Simulation summary

As measured, HfC (Fm-3m) has a Poisson's ratio of 0.18 (cubic) and a Debye temperature of 461 K (NaCl type, 298 K, diffraction, X-ray Debye-Waller factors). rock-salt hafnium carbide (space group Fm-3m) was studied in PBE, where its Poisson's ratio (Voigt–Reuss–Hill average) equals 0.196, its polycrystalline P-wave velocity equals 6.231 km s⁻¹, its polycrystalline shear wave velocity equals 3.833 km s⁻¹ and its elastic Debye temperature θ_D equals 540.6 K.